DFT results

At the transition-state theory on optB88-vdW//r2SCAN+rVV10 level, the reaction C3H9OSi* + H* → C3H10OSi at a full inhibitor layer of (dimethylamino)trimethylsilane (bound by SiMe3(NMe2) + H* → SiC3H9* + C2H7N; 3.4 per nm²) on amorphous InGaZnO4 with 6.9 OH per 100 Å² of surface (1.16 nm² cell) (remark: r2SCAN+rVV10 missed its lab check on layers' densities and losses; one patch of a glass that a learned potential made; the loss may only thin the layer; the saddle may be that of another motion; the slab has a lower form) shows a log10 of net reaction events per site per second at 150 °C, disregarding competing reactions of -12.4, a log10 of net reaction events per site per second at 250 °C, disregarding competing reactions of -6.4, a log10 of net reaction events per site per second at 350 °C, disregarding competing reactions of -2.4 and a log10 of net reaction events per site per second at 450 °C, disregarding competing reactions of 0.4.
At the CCSD(T)//ωB97X-D3(BJ) level, the gas-phase dissociative electron attachment e⁻ + AlMe2(OH2) → AlMe2⁻ + H2O (remark: not checked against measurements) shows an E_th (thermochemical, 0 K) of -0.46 eV.
At the r2SCAN + Boltzmann transport with a constant mean free path level, LuNiSn (space group Pnma) (r2SCAN structure, axes b < a < c) (remark: this method missed its lab check) shows an apparent Hall density at T = 295 K based on the magnitude of the average R_H of 2.71 ×10²² cm⁻³ and a Hall mobility per nanometre of carrier mean free path (T = 295 K) of 1.35 cm²/(V s).
At the PBE0-D3(BJ)/SMD//B3LYP-D4 level, Si–H bond cleavage by water, assisted by aqueous HF, in Si(SiH3)3-H (a cluster model of Si) (3 further explicit waters, etchant at 1 mol/L, an alternative to the lowest path found, direct path with no adduct) (remark: this method missed its lab check) shows a Gibbs energy of activation at 25 °C taken as the largest increase from the reactants or any preceding minimum of 147.4 kJ mol⁻¹.
At the HSE06 ΔSCF on r2SCAN geometries level, the F_O defect in ordered Hf0.5Zr0.5O2 (space group Pc) (polar orthorhombic phase, Hf and Zr in alternate (001) planes, charge -1, on the O site with 2 Zr at 2.03 to 2.16 Å and 1 Hf at 2.13 Å, atom: O with 2 Zr at 2.08 to 2.21 Å, 2 Hf at 2.10 to 2.61 Å, 1 F at 2.44 Å and 2 O at 2.49 to 2.57 Å, 2.4 Å from the defect) (remark: such values missed their lab check) shows an O 1s core-level shift relative to the same site in the perfect crystal of -0.23 eV and a ΔE_B(O 1s) relative to the perfect-crystal O site average of -0.46 eV.
At the RPBE//rev-vdW-DF2 level, the surface reaction CCC(CH3)CO* + O* ⟶ CCC(CH2)CO* + OH* on the Ru(10-15) slab shows a reaction barrier referenced to the separately adsorbed reactants of 1.71 eV.
At the LDA level, monoclinic ZrO2 (P21/c) with 6.25% of its metal sites occupied by Si and 3.12% of its O sites empty, the vacancies being uncompensated (stress-free, one quasi-random Zr30Si2O62 cell) (remark: not checked against measurements) shows an ε_r^S (static, mean) of 19.8, a mean high-frequency relative permittivity of 5.70, a minimum principal value of the static relative permittivity tensor at fixed strain of 16.5, a second-largest principal static permittivity at constant strain of 19.4 and a maximum principal value of the clamped static dielectric tensor (constant strain) of 23.6.
According to r2SCAN ΔSCF on r2SCAN+rVV10 geometries, a C atom (bonded to 3 H and C; one of 3 alike) of intact adsorbed AlEt3 on O-terminated TiN(111) (1 ML of O on the sites of the next N layer, with H on one third of the O atoms) (coverage 1.08 per nm²) (remark: not checked against measurements; an idealized termination; the hole is probably overscreened in this small cell) has a core-level C 1s binding-energy shift (relative to C bonded to 3 H and C in gaseous AlEt3, after adding the adsorbate-free surface's work function) of -2.30 eV and a final-state (screening) part of the C 1s shift (relative to C bonded to 3 H and C in gaseous AlEt3, after adding the adsorbate-free surface's work function) of -1.33 eV.